DFT results

Crystal & Symmetry & Functional & Average volume per atom [A^3/atom] \\
\hline
tetragonal zinc tin selenide Zn2SnSe4 & I-4 & HSE06 hybrid DFT & 26.0 \\